formula; space group; case; functional; remark; result
B2 ScCu; Pm-3m; -; PBE; -; "density of states within about 0.2 eV of the Fermi level 0.691 states/eV per atom; mean Fermi velocity 4.827 10⁵ m/s"
ordered GaP0.5As0.5; #166; -; PBE+SOC; -; "density of states within about 0.2 eV of the Fermi level 0.447 states/eV per atom; mean Fermi velocity 8.171 10⁵ m/s"
Hf2AlC MAX phase; #194; -; r2SCAN; -; density of states within about 0.2 eV of the Fermi level 0.282 states/eV per atom
Nb2GeAs; #194; -; r2SCAN; -; density of states within about 0.2 eV of the Fermi level 0.525 states/eV per atom
WNb2; #69; -; PBEsol; -; "density of states within about 0.2 eV of the Fermi level 0.875 states/eV per atom; mean Fermi velocity 5.823 10⁵ m/s"
Pd5PtGe3; #38; ε_biax = +1.5% in the (001) plane; PBEsol; -; "density of states within about 0.2 eV of the Fermi level 0.240 states/eV per atom; energy relative to the unstrained cell 3.373 meV/atom; mean in-plane stress, positive in tension 2.294 GPa"
HfNbSe4; #10; at p = 4 GPa; LDA; -; density of states within about 0.2 eV of the Fermi level 0.427 states/eV per atom
ordered Ta0.5Nb0.5As0.5P0.5; #8; ε_biax = -1.5% in the (010) plane; PBE; -; "density of states within about 0.2 eV of the Fermi level 0.155 states/eV per atom; energy relative to the unstrained cell 6.453 meV/atom; mean in-plane stress, positive in tension -4.059 GPa"
ZrWS2Se2; -; 2D sheet; r2SCAN; doubtful; density of states within about 0.2 eV of the Fermi level 0.483 states/eV per atom
δ′-Ti2N; -; ε_biax = -0.75% in the (001) plane; PBE; -; "density of states within about 0.2 eV of the Fermi level 0.425 states/eV per atom; energy relative to the unstrained cell 2.044 meV/atom; mean in-plane stress, positive in tension -3.485 GPa"
RhIrO4; #65; ε_biax = +2% in the (100) plane; r2SCAN; -; density of states within about 0.2 eV of the Fermi level 0.540 states/eV per atom
InSb; #123; at p = 1 GPa; PBE; -; "density of states within about 0.2 eV of the Fermi level 0.517 states/eV per atom; mean Fermi velocity 11.06 10⁵ m/s"
Fe2Co2N; #123; ε_biax = -1.6% in the (001) plane; PBE; -; "density of states within about 0.2 eV of the Fermi level 0.890 states/eV per atom; spin polarisation near the Fermi level -48.90 %; largest spin moment on one atom 2.119 μB; energy relative to the unstrained cell 6.893 meV/atom; mean in-plane stress, positive in tension -6.779 GPa"
δ-AuSn; #194; -; LDA; -; "density of states within about 0.2 eV of the Fermi level 0.324 states/eV per atom; mean Fermi velocity 11.41 10⁵ m/s"
Zn3SiS; #156; -; PBEsol; -; density of states within about 0.2 eV of the Fermi level 0.171 states/eV per atom
Fe2Ni; #164; ε_biax = +1% in the (0001) plane; PBE; -; "density of states within about 0.2 eV of the Fermi level 1.006 states/eV per atom; mean Fermi velocity 2.914 10⁵ m/s; spin polarisation near the Fermi level -66.91 %; largest spin moment on one atom 2.572 μB; energy relative to the unstrained cell 2.220 meV/atom; mean in-plane stress, positive in tension 2.920 GPa"
AgCuZn2; #123; +3% uniaxial deformation along [110]; PBEsol; -; "density of states within about 0.2 eV of the Fermi level 0.244 states/eV per atom; mean Fermi velocity 12.38 10⁵ m/s; energy relative to the unstrained cell 4.158 meV/atom; uniaxial stress, positive in tension 3.415 GPa"
Ta2VSi6; #21; ε_biax = -3% in the (001) plane; PBE; -; "density of states within about 0.2 eV of the Fermi level 0.430 states/eV per atom; energy relative to the unstrained cell 34.87 meV/atom; mean in-plane stress, positive in tension -13.71 GPa"
MnFePt6; #123; +1.5% [110] uniaxial strain, lateral dimensions fixed; r2SCAN; -; "density of states within about 0.2 eV of the Fermi level 0.641 states/eV per atom; spin polarisation near the Fermi level 5.69 %; largest spin moment on one atom 4.104 μB; energy relative to the unstrained cell 3.752 meV/atom; uniaxial stress, positive in tension 5.279 GPa"
MgAg2In; Fm-3m; -; LDA; -; "density of states within about 0.2 eV of the Fermi level 0.196 states/eV per atom; mean Fermi velocity 14.50 10⁵ m/s"
TiMoN2; #187; +2% biaxial strain in (0001), no Poisson relaxation; PBEsol; -; "density of states within about 0.2 eV of the Fermi level 0.374 states/eV per atom; mean Fermi velocity 1.973 10⁵ m/s; energy relative to the unstrained cell 18.61 meV/atom; mean in-plane stress, positive in tension 14.85 GPa"
ZrAl; #221; -; revTPSS; -; "density of states within about 0.2 eV of the Fermi level 1.102 states/eV per atom; mean Fermi velocity 3.505 10⁵ m/s"
Pd2Cu3; #123; applied [110]–[001] shear of +2.25%; PBE; doubtful; density of states within about 0.2 eV of the Fermi level 0.417 states/eV per atom
TiNbSi4; #38; in the TiVSi4 lattice; PBEsol; -; density of states within about 0.2 eV of the Fermi level 0.370 states/eV per atom